crystal & space group & method & remark & result \\
\hline
ordered LiGaSe0.5S1.5 & Cm, No. 8 & PET-OMAD-S (machine-learned potential) & - & VRH shear modulus G 17.01 GPa; Young's modulus E in the Hill approximation 44.80 GPa; maximum zone-centre phonon frequency ω_max of the modelled cell 485.7 cm⁻¹; LiGaS2–LiGaSe2 mixing energy (R3m endmembers as reference) 27.01 meV per atom; ν_VRH 0.317; isotropic aggregate VP 4.354 km s⁻¹ \\
Hf2TaNbC4 & P4/mmm & PET-MAD-S 1.6 (machine-learned potential) & - & VRH shear modulus G 167.3 GPa; Young's modulus E in the Hill approximation 408.7 GPa; elastic stiffness coefficient c11 464.0 GPa; elastic stiffness coefficient c12 189.4 GPa; elastic stiffness coefficient c13 80.89 GPa; elastic stiffness coefficient c33 567.1 GPa \\
ScGaN2 & Pmn21 & PBEsol & - & VRH shear modulus G 57.01 GPa; Young's modulus E in the Hill approximation 152.6 GPa \\
YScTa2O8 & P2 & MACE-MPA-0 (machine-learned potential) & - & VRH shear modulus G 53.11 GPa; Young's modulus E in the Hill approximation 141.9 GPa; maximum zone-centre phonon frequency ω_max of the modelled cell 791.0 cm⁻¹; ScTaO4–YTaO4 mixing energy (P2/c endmembers as reference) 14.49 meV per atom; ν_VRH 0.336; isotropic aggregate VP 5.608 km s⁻¹ \\
ordered Hf0.5Zr0.5SiSe0.5S0.5 & Imm2, No. 44 & PBEsol & doubtful & VRH shear modulus G 83.03 GPa; Young's modulus E in the Hill approximation 202.7 GPa; ν_VRH 0.221; isotropic aggregate VP 5.730 km s⁻¹; transverse wave speed cT in a polycrystalline solid 3.431 km s⁻¹; elastic Debye temperature θD 438.3 K \\
ordered Sn0.25Ge0.75Se0.5Te0.5 & Pm, No. 6 & PBE & - & VRH shear modulus G 18.66 GPa; Young's modulus E in the Hill approximation 47.07 GPa; ν_VRH 0.261; isotropic aggregate VP 3.180 km s⁻¹; transverse wave speed cT in a polycrystalline solid 1.808 km s⁻¹; elastic Debye temperature θD 198.8 K \\
ordered Sn0.5Si0.5O2 & C222_1, No. 20 & SevenNet-l3i5 (machine-learned potential) & - & VRH shear modulus G 15.96 GPa; Young's modulus E in the Hill approximation 29.37 GPa \\
ordered Mo0.5W0.5O3 & Amm2, No. 38 & r2SCAN & - & VRH shear modulus G 59.78 GPa; Young's modulus E in the Hill approximation 155.5 GPa; ν_VRH 0.300; isotropic aggregate VP 6.154 km s⁻¹; transverse wave speed cT in a polycrystalline solid 3.287 km s⁻¹; elastic Debye temperature θD 452.5 K \\
SnHfGe2O8 & P-1, No. 2 & SevenNet-l3i5 (machine-learned potential) & - & VRH shear modulus G 102.0 GPa; Young's modulus E in the Hill approximation 260.3 GPa; maximum zone-centre phonon frequency ω_max of the modelled cell 766.6 cm⁻¹; HfSn3O8–HfGe3O8 mixing energy (C2/m endmembers as reference) 8.553 meV per atom; ν_VRH 0.277; isotropic aggregate VP 6.834 km s⁻¹ \\
TiTaMo2Si8 & C222 & PET-OMat-S (machine-learned potential) & - & VRH shear modulus G 121.0 GPa; Young's modulus E in the Hill approximation 296.9 GPa; ν_VRH 0.227 \\
Mo2WTa2 & C2/m, No. 12 & EAM (force field) & - & VRH shear modulus G 103.7 GPa; Young's modulus E in the Hill approximation 272.7 GPa; ν_VRH 0.315; isotropic aggregate VP 5.084 km s⁻¹; transverse wave speed cT in a polycrystalline solid 2.643 km s⁻¹; elastic Debye temperature θD 345.9 K \\
GaAl2As3 & Cmc2_1, No. 36 & PET-OMAD-S (machine-learned potential) & - & VRH shear modulus G 35.48 GPa; Young's modulus E in the Hill approximation 90.84 GPa; maximum zone-centre phonon frequency ω_max of the modelled cell 349.4 cm⁻¹; GaAs–AlAs mixing energy (P63mc endmembers as reference) 3.393 meV per atom \\